r2SCAN+rVV10 predicts that a surface Mo atom (bonded to H and 10 Mo; level with the adsorbate-free surface's top heavy atom; one of 2 alike) beside the adsorbed product of the step Me* → CH2* + H* (earlier: Me is adsorbed alone) on Mo(110) (clean surface) (at a coverage of 0.89/nm²) (remark: the product may have lower forms) has a Mo-H bond distance of 1.92 Å, a min. Mo-Mo bond distance of 2.65 Å and a max. Mo-Mo bond distance of 3.15 Å.